Calculated properties

| Compound | Symmetry | System | Functional | Result | experiment |
|---|---|---|---|---|---|
| ordered W₀.₂₅Mo₀.₇₅S₁.₅Se₀.₅ | Pmm2, No. 25 | applied [100]–[001] shear of +2.4% | PET-MAD-S 1.6+D3(BJ) (machine-learned potential) | strain-induced change in total energy 2.674 meV atom⁻¹; tangential stress 1.968 GPa | - |
| In2PSb | P4/mmm | - | DFT-PBEsol | density of states within about 0.2 eV of the Fermi energy 0.572 states/eV per atom; Fermi-surface average of vF 7.542 10⁵ m/s | - |
| Ta2PdS6 | - | sheet | DFT-PBE | density of states within about 0.2 eV of the Fermi energy 0.128 states/eV per atom | - |
| GaScInN3 | P3m1 | - | DFT (LDA) | hole conductivity effective mass (directional harmonic mean) 0.647 mₑ | - |
| Y₂GaN₃ | Cm, No. 8 | - | PBE0@PBE | calculated direct band gap 3.474 eV | - |
| ScTaH2 | Pmmm | +0.75% biaxial strain in the (001) plane | DFT-PBEsol | volume per atom 11 Å³/atom | - |
| cubic TiO₂ | Fm3̄m, No. 225 | - | DFT-PBEsol | CBM effective mass 0.68 mₑ | TiO2 (anatase, I41/amd): electron mass = 1 m_e (single crystal) |
| In2AlAsSb2 | P3m1 | - | DFT (r2SCAN) | volume per atom 31 Å³/atom | - |
| YIn₂AlO₆ | R3, No. 146 | +0.8% uniaxial strain parallel to [0001] | DFT-PBE | CBM effective mass 0.29 mₑ | - |
| In₃Ga₃P₅As | P3m1, No. 156 | - | PET-MAD-S 1.6 (machine-learned potential) | incompressibility 69 GPa | - |
| Fe₂CoNi | P4/mmm, No. 123 | under 5 GPa | DFT-PBEsol | highest spin moment of any atom 2.691 μ_B | - |
| ordered Ge₀.₅Si₀.₅O₂ | Imm2, No. 44 | - | PET-MAD-S 1.6 (machine-learned potential) | volume per atom 19 Å³/atom | - |
| GeHfO3 | Pm-3m | - | SevenNet-0 (machine-learned potential) | volume per atom 14 Å³/atom | - |
| LaNi3In6 | Pmmn | - | DFT-PBE | highest spin moment of any atom 0.000 μ_B | - |
| ordered Mg₀.₁₂₅Zn₀.₈₇₅S₀.₇₅Se₀.₂₅ | P3m1, No. 156 | under biaxial strain of +1.5% in the (0001) plane | DFT (r2SCAN) | volume per atom 21 Å³/atom | - |
| Sr₂MnS₄ | I4/mmm, No. 139 | under biaxial strain of +3.6% in the (001) plane | revTPSS | net spin moment 0.5 μB/atom | - |